hydroxylated α-cristobalite SiO2(101) with 4.9 single silanols per nm², reaction O-AlMe2* + N2O → O-AlMe(OMe)* + N2 (oxidant's insertion; following O-H* + AlMe3 → O-AlMe2* + CH4; the grafted Al is bonded to one O and one OH of the surface), surface supercell of 1.63 nm²
functional: transition-state theory on HSE06-D3(BJ)//r2SCAN+rVV10
remark: not checked against measurements
log10 of the rate constant of crossing the barrier in s⁻¹ (from the adsorbed state, 300 °C): -4.0
log10 of the rate constant of crossing the barrier in s⁻¹ (from the adsorbed state, 400 °C): -1.4

otherwise H-covered 4H-SiC(000-1) with bilayer steps, reaction CH3* + H* → CH4(g) (recombinative desorption) at an atom of a step's edge and the lower terrace's nearest (Si-CH3 and C-H), 2.62 nm² cell
functional: transition-state theory on RPBE//r2SCAN+rVV10
remark: r2SCAN+rVV10 missed its lab check on barriers; a state with two lone dangling bonds may have a lower, spin-polarized form
log10 of the rate constant of crossing the barrier in s⁻¹ (1100 °C): 2.6
log10 of the rate constant of crossing the barrier in s⁻¹ (1350 °C): 4.3
log10 of the rate constant of crossing the barrier in s⁻¹ (1600 °C): 5.6